Calculated properties

DFT (LDA) predicts that CsRbZn2I6 [Cm] (remark: doubtful: it relaxed to a cell whose proportions differ from the given one's by over 8%) has a theoretical band gap of 2.85 eV. DFT (r2SCAN) predicts that Na2H2S [C2/c] (remark: doubtful) has a hole mass (harmonic mean over directions) of 2.785 m_e. DFT (PBEsol) predicts that KNaNb2O6 [R3m] (remark: without LO-TO splitting) has a top optical phonon of 909 cm-1. HSE12s gives HfInSn [Cmcm] (remark: doubtful: the k-mesh, or the interpolation on it, may be too coarse) a density of states within about 0.2 eV of the Fermi level of 0.425 states/eV per atom. DFT (PBEsol) predicts that WTaAl10 [P312] has a density of states within about 0.4 eV of the Fermi level of 0.397 states/eV per atom, a shear modulus (Hill average) of 93.72 GPa, a Young's modulus (Hill average) of 224.9 GPa, an elastic constant C11 of 237.0 GPa, an elastic constant C12 of 62.69 GPa and an elastic constant C13 of 64.50 GPa. SevenNet-0 (machine-learned potential) predicts that WC-type WN (under biaxial strain of +2% in the (10-10) plane) (remark: without LO-TO splitting) has a top optical phonon of 269 cm-1. hybrid DFT (HSE06) predicts that MoCu4Al [Cmmm] has a theoretical band gap of 0.00 eV. hybrid DFT (HSE06) predicts that MoCu [Pmmn] has a density of states within about 0.2 eV of the Fermi level of 0.478 states/eV per atom and a mean Fermi velocity of 5.275 10⁵ m/s. DFT (r2SCAN) gives Pd3Mg [I4/mmm] a lowest optical phonon at the zone centre (negative if imaginary) of 126.3 cm⁻¹. DFT (PBEsol) gives YGaAlAs3 [C2221] a mean electron mass of 0.39 m_e. hybrid DFT (HSE06) predicts that Sr3Sc2Cu2O5Se2 [I4/mmm] has a lattice constant a of 4.099 Å, a lattice constant c of 26.80 Å, a density of 5.294 g/cm³ and a mean distance to the nearest neighbour of 2.304 Å. OFR2 predicts that TaRu3RhAl3 [Amm2] has a density of states within about 0.2 eV of the Fermi level of 0.305 states/eV per atom. DFT (r2SCAN) predicts that TaNi [P4/nmm] has a volume of 14.3 Å³/atom. DFT (PBEsol) predicts that Cu4PtAl5 [P4/mmm] (remark: without LO-TO splitting) has a top optical phonon of 353 cm-1. HSE12 gives MoN [P63/mmc] (+0.75% uniaxial strain parallel to [0001]) a theoretical band gap of 0.00 eV. When unstrained MoN (hexagonal, ordered, P63mc) is measured, the band gap is 0 eV (a metal, no gap). PET-MAD-S 1.6 (machine-learned potential) predicts that Na3AuI2 [I4/mmm] has an elastic constant C44 of 6.53 GPa, a Poisson's ratio (Hill average) of 0.273, a longitudinal speed of sound in a polycrystal of 2.612 km/s, a transverse speed of sound in a polycrystal of 1.459 km/s and an elastic Debye temperature of 153.8 K. BLYP predicts that NbRuSi [P-6m2] (under biaxial strain of +2% in the (10-10) plane) has a volume of 16.1 Å³/atom. DFT (r2SCAN) gives CaF2-type PtGa2 (under uniaxial strain of +2% in the [001] direction, other dimensions fixed) a resistivity times mean free path, ρλ (in the basal plane) of 8.408 10⁻¹⁶ Ω m², a resistivity times mean free path, ρλ (along c) of 7.827 10⁻¹⁶ Ω m², an energy relative to the unstrained cell of 3.166 meV/atom and a uniaxial stress, positive in tension of 2.903 GPa. DFT (PBEsol) predicts that CaNiPN [P4/nmm] has a density of states within about 0.2 eV of the Fermi level of 0.389 states/eV per atom, a shear modulus (Hill average) of 70.39 GPa, a Young's modulus (Hill average) of 179.1 GPa, an elastic constant C11 of 205.4 GPa, an elastic constant C12 of 83.52 GPa and an elastic constant C13 of 82.25 GPa. DFT (PBEsol) predicts that MgSeO4 [I-4] (remark: without LO-TO splitting) has a top optical phonon of 885 cm-1. PBEsol+SOC predicts that NbIrCo4 [F-43m] has a density of states within about 0.2 eV of the Fermi level of 1.536 states/eV per atom, a largest spin moment on one atom of 1.400 μB and a largest orbital moment on one atom, in size of 0.096 μB. r2SCAN+SOC predicts that Zr2CuAs4 [P-4m2] (-0.75% biaxial strain in the (001) plane) has a volume of 18.4 Å³/atom. hybrid DFT (HSE06) gives InGa3AlP5 [R3m] a theoretical smallest direct gap of 1.983 eV. hybrid DFT (HSE06) predicts that Ca3W2N6 [I4/mmm] has a theoretical band gap of 0.00 eV.